InGaAlAs3 in P3m1, neutral Al-on-As antisite (next to 3 Al and 1 Ga), 24-atom cell, from the pure elements; PET-MAD-S 1.6 (machine-learned potential); formation energy: 3.58 eV
rhombohedral Ca3As2O8 in R-3m, rhombohedral; DFT (PBEsol); average electronic part of the relative permittivity: 3.544; directionally averaged long-wavelength refractive index: 1.883; birefringence Δn (ne − no): 0.017
monoclinic TiSiN2O in P21, monoclinic; DFT (PBE); average electronic part of the relative permittivity: 4.806; directionally averaged long-wavelength refractive index: 2.192
triclinic Si3GeN4O2 in P1, triclinic; DFT (PBEsol) (remark: doubtful); hole effective mass (harmonic mean over directions): 2.866 m₀
hexagonal CdSe, (10-10) facet, 11.4 Å thick layer; HSE06 hybrid DFT; calculated E_gap: 2.03 eV; vs experiment: bulk CdSe (P63mc): band gap 1.7 eV (300 K)
hexagonal SnMgN2 in P-6m2, hexagonal, neutral interstitial Li atom, 32 atoms per supercell; DFT (PBEsol); density of states N(E) averaged over approximately EF ± 0.4 eV: 0.046 states/eV per atom
rhombohedral ZnCd2MgSe4 in R3m, rhombohedral; LDA+U; calculated largest gap near EF: 0.756 eV; calculated HOMO-LUMO energy gap ΔEHL: 0.756 eV
TiWBSe in P-6m2, neutral Ti vacancy, 32-atom cell; PBE+rVV10L; density of states N(E) averaged over approximately EF ± 0.4 eV: 0.367 states/eV per atom
tetragonal NbTi3N4 in I4/mmm, tetragonal, (1 0 0) facet, 4.3 Å thick layer; optB88-vdW; density of states N(E) averaged over approximately EF ± 0.2 eV: 0.526 states/eV per atom
tetragonal ThOSe in P4/nmm, tetragonal, (1 0 0) facet, 10.0 Å thick layer; r2SCAN meta-GGA; VBM depth below vacuum: 4.50 eV
tetragonal SnHfSr2O6 in I4/m, tetragonal, (1 0 0) facet, 5.6 Å thick layer; DFT-LDA; EA: 2.70 eV
alpha-SnO in P4/nmm, tetragonal; SevenNet-0 (machine-learned potential) (remark: doubtful: it includes the strain energy of another functional's geometry); formation enthalpy: -1.30 eV/atom; vs experiment: formation enthalpy -280.7 kJ/mol (298 K)
zinc-blende InP in F-43m, cubic, (1 1 0) facet, 12.5 Å thick layer; DFT (PBEsol); specific surface energy: 0.70 J/m^2; vs experiment: surface energy 0.86 J/m² (single crystal, (110) face, indentation bend fracture)
monoclinic ordered Si2.5Ge0.5N4 in Cc, monoclinic, substitutional O on the N site (site 8 of 8), 1 out of 16; AM05 (remark: doubtful: it includes the strain energy of another functional's geometry); substitution energy: 1.23 eV
RbYCdAs2 in Cmc21; PBE+rVV10L (remark: doubtful: it includes the strain energy of another functional's geometry); formation enthalpy: -0.68 eV/atom
HfTiN2 in P4/mmm, neutral Hf vacancy, 32-atom cell, from the pure elements; PET-OMat-S (machine-learned potential); formation energy: 3.11 eV